{"compound": "AlN7O2Si5Sr", "space_group": "P1, No. 1", "system": "(010)-oriented surface", "method": "r²SCAN", "remark": "may be polar", "γ_surf [J/m2]": 2.07}
{"compound": "Fe9O10", "space_group": "P-1, No. 2", "method": "r²SCAN+U", "calculated density [g/cm^3]": 5.46, "ΔE vs. competing phases [meV/atom]": 51}
{"compound": "KNbS2", "space_group": "P63/mmc", "method": "HSE06", "calculated Eg [eV]": 1.36}
{"compound": "Ca2CuFeO6Pb2", "space_group": "Pnc2, No. 30", "method": "r²SCAN+U", "total magnetic moment per atom [μ_B/atom]": 0.00}
{"compound": "Co6La12Li", "space_group": "Im-3, No. 204", "method": "r²SCAN+DMFT at 600 K with a fixed double counting, paramagnetic", "energy gap from paramagnetic DMFT [eV]": 0.0, "DMFT mass renormalization": 1.11, "γ per formula unit (DMFT) [mJ/(mol K²)]": 58.8, "largest instantaneous local magnetic moment along one axis from DMFT [Bohr magnetons]": 1.40, "max. long-lived local moment mz (DMFT, PM phase) [Bohr magnetons]": 0.13}
{"compound": "ZnC5PO3NH6Cl2", "space_group": "P21/c, No. 14", "method": "G0W0 from r²SCAN (with r²SCAN's spin-orbit coupling added)", "smallest direct bandgap in single-shot GW (G₀W₀) with spin–orbit effects [eV]": 6.34, "calculated direct QP gap minus fundamental QP gap (G_0W_0, SOC included) [eV]": 0.06}
{"compound": "Ag2Br4Cd", "space_group": "Cmmm, No. 65", "method": "r²SCAN+rVV10", "ΔHf [eV per atom]": -0.69}
{"compound": "Fe3H9O15S2", "space_group": "P1, No. 1", "method": "r²SCAN+U+rVV10", "G [GPa]": 41, "E [GPa]": 100}